Computed values

MACE-MPA-0 (machine-learned potential) gives Se substituting for O in La2Sc4Ge3O2 (I4/mmm) (1 in 6) a substitution energy of 4.75 eV.